Simulation summary

DFT (r2SCAN) predicts that the Sc4InN3 (10-12) surface (space group P6_3/mmc, No. 194) has a workfunction of 3.1 eV.
DFT (r2SCAN) predicts that an interstitial He atom in Ba2ZnGa (space group P2_1/m, No. 11) has a binding energy of a single interstitial He atom of -0.57 eV, a relaxation volume of one He interstitial of 6.2 Å³ and a change in total magnetic moment of the cell on adding one He atom of 0.04 Bohr magnetons.
DFT (r2SCAN) predicts that Au3GaAl2 (space group P2_1/m, No. 11) has a magnetization M of 0.0 μ_B/atom.
DFT (r2SCAN) predicts that the Ho6P5 (131) surface (space group C2/m, No. 12) has a ΔE_ads of undissociated NH3 at the r²SCAN level of -1.03 eV.
r²SCAN+U predicts that rutile-type cobalt(II) fluoride has a magnetization M of 0.0 μ_B/atom.
r²SCAN+rVV10 predicts that Sc3Mg3In2 (space group Pm, No. 6) has an elongation of the equilibrium crystal shape of 1.02, a flatness of the equilibrium crystal habit of 1.06, a relative area of the most exposed facet family in the Wulff construction of 17 %, a Wulff-averaged surface energy of 1.248 J/m², an E_f of a 5 nm nanoparticle of -0.096 eV/atom and a particle sphericity from the Wulff construction of 0.96.
hybrid DFT (HSE06) gives ordered CdSe0.5S0.5 (space group I-42d, No. 122) a calculated smallest direct gap of 1.79 eV and a calculated fundamental gap including spin–orbit effects of 1.72 eV.
DFT (r2SCAN) predicts that DyZnPO (space group R-3m, No. 166) has a density ρ of 6.98 g/cm³ and an energy relative to competing phases of -46 meV/atom.
DFT (r2SCAN) predicts that ScCu4In (space group F-43m, No. 216) has a magnetization M of 0.0 μ_B/atom.
Experimentally, GeO2 (P3121) has a band gap of 6.6 eV (hexagonal, quartz type). hybrid DFT (HSE06) predicts that α-quartz germanium dioxide has a calculated energy gap of 5.5 eV.
r²SCANh predicts that SrMg7Zn8Si16As32 (space group I-4) has a calculated energy gap of 1.9 eV.
DFT (r2SCAN) predicts that zinc pyrovanadate (space group Fd-3m, No. 227) has a formation energy of -2.0 eV/atom.
DFT (r2SCAN) gives Fe4Ni5Zn (space group C2/m) a calculated energy gap of 0.0 eV.
DFT (r2SCAN) predicts that Y2Ir2Ga (space group C2/c, No. 15) has a formation energy of -0.9 eV/atom.
DFT (r2SCAN) gives CaBi2Nb2O9 (space group Cmc21) a density ρ of 6.96 g/cm³, an energy relative to competing phases of -26 meV/atom and a cohesive energy per atom of 5.72 eV/atom.
DFT (r2SCAN) gives the (10-17) surface of MgVO3 (space group R-3) a specific surface energy of 1.1 J/m².
r²SCAN+rVV10 predicts that the TiMoB (101) surface (space group Cmcm, No. 63) has a specific surface energy of 3.2 J/m².
DFT (r2SCAN) predicts that D022 tantalum trialuminide has a mean E_vac for a set of vacancies of 1.68 eV.
hybrid DFT (HSE06) predicts that Cu2GaBSe4 (space group I-4, No. 82) has a calculated energy gap of 2.1 eV.
DFT (r2SCAN) predicts that PuNiC2 (space group Amm2, No. 38) has a density ρ of 10.69 g/cm³, an energy relative to competing phases of -12 meV/atom, a cohesive energy per atom of 6.01 eV/atom and an electronic density of states at the Fermi level N(EF) of 0.46 per eV per atom.
hybrid DFT (HSE06) gives Mg2GaSbO6 (space group R3) a calculated smallest direct gap of 5.25 eV and a calculated fundamental gap including spin–orbit effects of 5.06 eV.
DFT (r2SCAN) predicts that the LiCaGaF6 (10-12) surface (space group P-31c, No. 163) has a specific surface energy of 0.7 J/m².
DFT (r2SCAN) gives the MgIr4B4 (120) surface (space group P4_2/n, No. 86) (remark: perhaps lowered by a distortion) a specific surface energy of 1.6 J/m².
HSEsol gives Ga7Al8BiSb16 (space group P1, No. 1) a mean atomic volume of 29 Å^3/atom.
DFT (r2SCAN) predicts that a single fluorine impurity atom in eta-Ta2N3 has an enthalpy of solution of F substituting for N of -3.67 eV, a N-site substitutional solution enthalpy of F at solute saturation of 0.15 eV and a volume change per F atom substituting for N of 2.9 Å³.
an independent-particle absorption spectrum (r²SCAN+U, shifted to HSE06's gap) predicts that Mg3NiO4 (space group Pm-3m, No. 221) (gap: HSE06, wavelength: 589, thickness: 500) has a calculated blueshift of the optical absorption onset from the electronic band gap of 0.40 eV, a refractive index at a wavelength of 589 nm of 1.85 and a birefringence Δn at 589 nm of 0.000.
the study of a defect (r²SCAN+rVV10, against HSE06's band edges) predicts that interstitial Zn in In4As3P (space group P-43m) has a defect formation energy for a midgap Fermi level, minimized over the allowed atomic chemical potentials of 0.92 eV and a ΔEf of the interstitial (EF at mid-gap, μ of the pure element) of 0.92 eV.
DFT (r2SCAN) predicts that the Tm5MgIn3 (10-12) surface (space group P6_3/mcm, No. 193) has a specific surface energy of 1.2 J/m².
hybrid DFT (HSE06) gives LiIn2PSe2 (space group Cc, No. 9) a magnetization M of 0.0 μ_B/atom.
hybrid DFT (HSE06) predicts that K3Ca2BiO6 (space group C2/m, No. 12) has a calculated energy gap of 3.3 eV.
DFT (r2SCAN) predicts that Ho2Ta3Ge4 (space group P2_1/c, No. 14) has a density ρ of 11.66 g/cm³, an energy relative to competing phases of -61 meV/atom and an electronic density of states at the Fermi level N(EF) of 0.40 per eV per atom.
r²SCAN+rVV10 gives the KAg2Te2 (104) surface (space group I4/mmm, No. 139) a specific surface energy of 0.4 J/m².